Computed values

MgZnSn [P63/mmc] | r²SCAN+SOC (remark: doubtful) | density of states within about 0.2 eV of the Fermi level 0.296 states/eV per atom
Ca$_{2}$LaInN [P4/mmm] | PET-MAD-S 1.6 (machine-learned potential) | volume 24.7 Å³ per atom
Y4N2Br3Cl3 [Cm] | AM05 | calculated band gap 1.91 eV
alpha-SnS [Pnma], +2.4% biaxial strain in the (010) plane | PET-OMat-S (machine-learned potential) | lowest optical phonon at the zone centre (negative if imaginary) 26.08 cm⁻¹ | mean lattice thermal conductivity at 300 K 1.780 W/(m K) | mean lattice thermal conductivity at 300 K with a single isotope of each element 1.810 W/(m K); vs measured: unstrained SnS (Pnma): thermal conductivity 3.03 W/(m K) (single crystal, 298 K, lattice part, before Se alloying)
CdZn$_{2}$S$_{2}$Se [I$\bar{4}$m2], at a pressure of 2 GPa | r²SCAN | volume 21.9 Å³ per atom
Hf2ZrTiN4 [Pmmm] | LDA (VWN) | density of states within about 0.2 eV of the Fermi level 0.361 states/eV per atom
rutile GeO$_{2}$ [P4$_{2}$/mnm] | HSE06 (remark: doubtful: it includes the strain energy of another functional's geometry) | formation energy -1.69 eV per atom; vs measured: formation enthalpy -580 kJ/mol (α, tetragonal)
SnAs$_{2}$O$_{6}$F$_{2}$ [P$\bar{3}$m1] | optB86b-vdW (remark: doubtful) | hole mass (harmonic mean over directions) 1.964 m_e
LaNiRuSi$_{2}$ [I$\bar{4}$m2] | PBEsol (remark: without LO-TO splitting) | highest zone-center phonon 394 cm⁻¹
CuAgCdSnS4 [I-4] | GAM | lowest optical phonon at the zone centre (negative if imaginary) 49.97 cm⁻¹
BaAs$_{2}$Bi [C2/m] | r²SCAN (remark: doubtful: the gap is so narrow that the bands may be inverted) | electron effective mass 0.31 electron masses
NiSi$_{2}$P$_{3}$ [Imm2] | AM05 | density of states within about 0.2 eV of the Fermi level 0.237 states/eV per atom